{"formula": "CdNa", "sg": "Fd-3m", "xc": "r²SCAN", "phonon-limited resistivity at 300 K along the best direction in r2SCAN, with any correction for spin-orbit coupling [μΩ cm]": 14.81}
{"formula": "AlPd2Ba", "sg": "Pmmn", "xc": "r²SCAN", "phonon-limited resistivity at 300 K along the best direction in r2SCAN, with any correction for spin-orbit coupling [μΩ cm]": 10.30}
{"formula": "Al3ZnMg2", "sg": "R-3m", "xc": "r²SCAN", "phonon-limited resistivity at 300 K along the best direction in r2SCAN, with any correction for spin-orbit coupling [μΩ cm]": 7.86}
{"formula": "AlPd2Ca2", "sg": "C2/c", "xc": "r²SCAN", "phonon-limited resistivity at 300 K along the best direction in r2SCAN, with any correction for spin-orbit coupling [μΩ cm]": 10.67}
{"formula": "La2PSe", "sg": "R-3m", "xc": "r²SCAN", "phonon-limited resistivity at 300 K along the best direction in r2SCAN, with any correction for spin-orbit coupling [μΩ cm]": 20.04}
{"formula": "YZr2Ru3", "sg": "P-3m1", "case": "spin-orbit: if heavy", "xc": "r²SCAN", "phonon-limited resistivity at 300 K along the best direction in r2SCAN, with any correction for spin-orbit coupling [μΩ cm]": 3.96, "ratio of the highest to the lowest resistivity by direction in r2SCAN, with any correction for spin-orbit coupling": 1.12, "phonon-limited resistivity at 77 K by Ziman's formula in r2SCAN, with any correction for spin-orbit coupling [μΩ cm]": 0.64, "rise of the phonon-limited resistivity with temperature at 300 K in r2SCAN, with any correction for spin-orbit coupling [% per K]": 0.363, "Drude lifetime of the electrons at 300 K in r2SCAN, with any correction for spin-orbit coupling [fs]": 42.8, "plasma energy in r2SCAN, with any correction for spin-orbit coupling [eV]": 5.18}
{"formula": "La4N3F", "sg": "Cmmm", "xc": "r²SCAN", "phonon-limited resistivity at 300 K along the best direction in r2SCAN, with any correction for spin-orbit coupling [μΩ cm]": 27.45}
{"formula": "Sc6AsS3", "sg": "C2/m", "case": "spin-orbit: if heavy", "xc": "r²SCAN", "phonon-limited resistivity at 300 K along the best direction in r2SCAN, with any correction for spin-orbit coupling [μΩ cm]": 27.92, "ratio of the highest to the lowest resistivity by direction in r2SCAN, with any correction for spin-orbit coupling": 1.77, "phonon-limited resistivity at 77 K by Ziman's formula in r2SCAN, with any correction for spin-orbit coupling [μΩ cm]": 4.33, "rise of the phonon-limited resistivity with temperature at 300 K in r2SCAN, with any correction for spin-orbit coupling [% per K]": 0.379, "Drude lifetime of the electrons at 300 K in r2SCAN, with any correction for spin-orbit coupling [fs]": 22.8, "plasma energy in r2SCAN, with any correction for spin-orbit coupling [eV]": 2.50}
{"formula": "LaZr4N5", "sg": "I4/m", "xc": "r²SCAN", "phonon-limited resistivity at 300 K along the best direction in r2SCAN, with any correction for spin-orbit coupling [μΩ cm]": 25.39}
{"formula": "ordered YMg0.5Zn1.5", "sg": "P-3m1", "xc": "r²SCAN", "phonon-limited resistivity at 300 K along the best direction in r2SCAN, with any correction for spin-orbit coupling [μΩ cm]": 53.51}
{"formula": "GaTi4C3 MAX phase", "xc": "r²SCAN", "phonon-limited resistivity at 300 K along the best direction in r2SCAN, with any correction for spin-orbit coupling [μΩ cm]": 13.97}
{"formula": "ErB2C2", "sg": "P4/mbm", "xc": "r²SCAN", "phonon-limited resistivity at 300 K along the best direction in r2SCAN, with any correction for spin-orbit coupling [μΩ cm]": 17.24}